DFT results

Compound	Symmetry	Theory	Result
AuGeBi	C2	r²SCAN+rVV10	interband part of Im ε(ω) at a photon energy of 0.5 eV 32; interband part of Im ε(ω) at a photon energy of 0.75 eV 26; interband part of Im ε(ω) at a photon energy of 1 eV 25; interband part of Im ε(ω) at a photon energy of 1.25 eV 33; interband part of Im ε(ω) at a photon energy of 1.5 eV 51; interband part of Im ε(ω) at a photon energy of 2 eV 35
Nb<sub>4</sub>VNi<sub>4</sub>P<sub>4</sub> (niobium vanadium nickel phosphide)	I4/m	r2SCAN	interband part of Im ε(ω) at a photon energy of 0.5 eV 60; interband part of Im ε(ω) at a photon energy of 0.75 eV 50; interband part of Im ε(ω) at a photon energy of 1 eV 44; interband part of Im ε(ω) at a photon energy of 1.25 eV 33; interband part of Im ε(ω) at a photon energy of 1.5 eV 28; interband part of Im ε(ω) at a photon energy of 2 eV 21
Y<sub>3</sub>CoGe<sub>7</sub> (yttrium cobalt germanide)	Amm2	r2SCAN	interband part of Im ε(ω) at a photon energy of 3 eV 16; interband part of Im ε(ω) at a photon energy of 5 eV 8.7
BaAu<sub>2</sub>SnSi (barium gold tin silicide)	P4/nmm	r2SCAN	interband part of Im ε(ω) at a photon energy of 3 eV 12; interband part of Im ε(ω) at a photon energy of 5 eV 7.4
intermetallic LaAuAl	Imm2	r2SCAN	interband part of Im ε(ω) at a photon energy of 0.5 eV 55; interband part of Im ε(ω) at a photon energy of 0.75 eV 44; interband part of Im ε(ω) at a photon energy of 1 eV 30; interband part of Im ε(ω) at a photon energy of 1.25 eV 29; interband part of Im ε(ω) at a photon energy of 1.5 eV 22; interband part of Im ε(ω) at a photon energy of 2 eV 18
La<sub>2</sub>Os<sub>2</sub>Cl (lanthanum osmium chloride)	P6<sub>3</sub>/mmc	r²SCAN+rVV10	interband part of Im ε(ω) at a photon energy of 0.5 eV 19; interband part of Im ε(ω) at a photon energy of 0.75 eV 26; interband part of Im ε(ω) at a photon energy of 1 eV 19; interband part of Im ε(ω) at a photon energy of 1.25 eV 14; interband part of Im ε(ω) at a photon energy of 1.5 eV 8.9; interband part of Im ε(ω) at a photon energy of 2 eV 10
intermetallic Ba<sub>3</sub>In<sub>4</sub>Al<sub>2</sub>	C2/m	r2SCAN	interband part of Im ε(ω) at a photon energy of 0.5 eV 26; interband part of Im ε(ω) at a photon energy of 0.75 eV 18; interband part of Im ε(ω) at a photon energy of 1 eV 17; interband part of Im ε(ω) at a photon energy of 1.25 eV 23; interband part of Im ε(ω) at a photon energy of 1.5 eV 16; interband part of Im ε(ω) at a photon energy of 2 eV 5.7
intermetallic Ba<sub>3</sub>Mg<sub>2</sub>Au<sub>4</sub>In<sub>2</sub>	P-3m1	r2SCAN	interband part of Im ε(ω) at a photon energy of 3 eV 3.0; interband part of Im ε(ω) at a photon energy of 5 eV 5.7